Simulation summary

compound; symmetry; case; theory; remark; result; measured
CuBSe2; C2/m, No. 12; As replacing Se (4-fold site), 1 in 16; r²SCAN; -; substitution energy 1.09 eV; -
PtMo2Ti3(1 1 0); P4/mmm, No. 123; 8.9 Å film; r²SCAN; -; "mean distance to the nearest neighbour 2.654 Å; distance between the film's outermost nuclei 6.655 Å; shortest distance between two atoms 2.629 Å"; -
PdTa2Se6; C2/m, No. 12; As replacing Se (site 3 of 3), 1 in 30; r²SCAN+D3(BJ)-ATM; -; substitution energy 1.43 eV; -
Sn5Ge7; P3, No. 143; In replacing Sn (next to 1 Ge and 3 Sn), 1 in 15; r²SCAN+SOC; doubtful: it includes the strain energy of another functional's geometry; substitution energy 0.17 eV; -
V2HfSrO8; C2/m, No. 12; N replacing O (site 2 of 3), 1 in 32; GGA-PBEsol; doubtful; calculated widest gap near the Fermi level 2.308 eV; -
Ag6TeO6; R-3; -; GGA-PBEsol; -; "shear modulus (Hill average) 16.90 GPa; Young's modulus (Hill average) 46.84 GPa; elastic constant C11 101.9 GPa; elastic constant C12 50.08 GPa; elastic constant C13 62.19 GPa; elastic constant C33 71.75 GPa"; -
CoMg4Zn4; P-6; -; r²SCAN; -; density of states within about 0.4 eV of the Fermi level 0.456 states/eV per atom; -
bismuth selenide bromide (BiSeBr); -; neutral Se vacancy defect in a sheet, 36-atom cell; GGA-PBEsol; doubtful; electron affinity 4.54 eV; -
FeHfGe(1 0 0); I4/mmm, No. 139; 3.7 Å film; PBEsol+SOC; -; net magnetic moment 0.14 μB per atom; -
BaNa2SiSe4(1 0 0); I-42m, No. 121; 3.7 Å film; AM05; -; ionization potential 5.06 eV; -
parkerite-type Bi2Ni3Se2; -; Pt replacing Ni (site 1 of 3), 1 in 12; SevenNet-0 (machine-learned potential); -; substitution energy -0.29 eV; -
wurtzite boron monophosphide; P6_3mc, No. 186; -; DFT-LDA; doubtful: it includes the strain energy of another functional's geometry; formation energy -0.44 eV per atom; BP (cubic, F-43m): formation enthalpy = -29 kcal/mol (295 K, from violet phosphorus)
As2S2Se; -; Zn substituting for As (site 2 of 2) in a sheet, 1 in 8; GGA-PBEsol; -; electron affinity 5.48 eV; -
Rb5H3Cl2; C2/m; (100) surface, 6.2 Å film; GAM; doubtful: it includes the strain energy of another functional's geometry; surface energy 0.30 J/m²; -
InGa2N2As; Imm2; -; r²SCAN; -; "lattice constant a 3.490 Å; lattice constant b 3.629 Å; lattice constant c 15.13 Å"; -
SrCa2Te3; Immm; -; GGA-PBEsol; -; lowest optical phonon at the zone centre (negative if imaginary) 63.88 cm⁻¹; -
PdMoTi2; P4/mmm, No. 123; Cr replacing Mo, 1 in 8; optB86b-vdW; -; density of states within about 0.4 eV of the Fermi level 0.780 states/eV per atom; -
EuCa3P2Br2; Pm, No. 6; -; MACE-MPA-0 (machine-learned potential); -; formation energy -1.64 eV per atom; -
GaRuMg; I4mm, No. 107; -; GGA-PBEsol; without LO-TO splitting; highest zone-center phonon frequency 315 cm⁻¹; -
CrPdAs; P-62m; (10-10) surface, 11.2 Å film; GGA-PBEsol; -; "density of states within about 0.2 eV of the Fermi level 0.511 states/eV per atom; spin polarisation near the Fermi level 32.59 %; largest spin moment on one atom 3.386 μB"; -
Hf3Te2; I4/mmm, No. 139; -; r²SCAN+rVV10; -; density of states within about 0.4 eV of the Fermi level 0.500 states/eV per atom; -
M'-gadolinium orthotantalate; -; vanadium replacing Ta, 1 in 4; HSE; -; "calculated widest gap near the Fermi level 3.908 eV; calculated gap between filled and empty levels 3.908 eV; net spin moment of the cell 28 μB; largest spin moment on one atom 6.939 μB"; -
AlWNbTi; P4mm, No. 99; -; GGA-PBEsol; -; "density of states within about 0.2 eV of the Fermi level 0.559 states/eV per atom; mean Fermi velocity 2.741 10⁵ m/s; shear modulus (Hill average) 75.92 GPa; Young's modulus (Hill average) 198.3 GPa; elastic constant C11 273.5 GPa; elastic constant C12 136.3 GPa"; -
ordered WGe0.5Si1.5; P2_1/m, No. 11; Sb replacing Ge, 1 in 4; HSE; doubtful: it includes the strain energy of another functional's geometry; substitution energy 1.85 eV; -
MnYGeO5; P-1, No. 2; neutral Y vacancy defect, 32-atom cell; HSE; -; "calculated widest gap near the Fermi level 0.861 eV; calculated gap between filled and empty levels 0.844 eV; net spin moment of the cell 1 μB; largest spin moment on one atom 3.370 μB"; -
HgZnTe2; Pna21; (100) surface, 7.7 Å film; r²SCAN+rVV10; -; electron affinity 3.86 eV; -
Au5Ti3(1 1 0); P4/mmm, No. 123; 12.0 Å film; MACE-MPA-0 (machine-learned potential); -; surface energy 1.09 J/m²; -
CaPtH4; Immm; (100) surface, 7.7 Å film; HSE; -; calculated band gap 2.61 eV; -
TaCuSrS4; P2_1/m, No. 11; Mg replacing Cu, 1 in 4; r²SCAN+D3(BJ)-ATM; doubtful: it relaxed to a cell whose proportions differ from the given one's by over 8%; "net spin moment of the cell 1 μB; largest spin moment on one atom 0.338 μB"; -
HfScN2; P6_3/mmc, No. 194; neutral N vacancy defect, 32-atom cell; r²SCAN; -; "mean outward shift of the defect site's first shell of neighbours 0.050 Å; largest shift of a host atom 0.062 Å"; -
Pt3NiCo2Cr2; Fmmm, No. 69; -; PBEsol+DMFT; -; "largest lasting moment of a d shell in the paramagnet 2.670 μB; largest instantaneous moment of a d shell 3.192 μB"; -
AlSiTe; R-3m, No. 166; -; EV93; -; hole mass (harmonic mean over directions) 0.378 m_e; -